crystal & space group & functional & result \\
\hline
Ga3InCu4La2 & P-4m2 & r2SCAN & colour CIELAB (L*) 77; colour CIELAB (a*) 2; colour CIELAB (b*) 4; colour CIELAB (C*) 4 \\
PtRb2Sb2 & Cmcm & r²SCAN+rVV10 & field gradient Vzz (Sb) 22.6 ×10²¹ V/m²; field gradient's asymmetry (Sb) 0.21; quadrupole coupling size (Sb) 297 MHz; highest NQR line (Sb) 88.2 MHz \\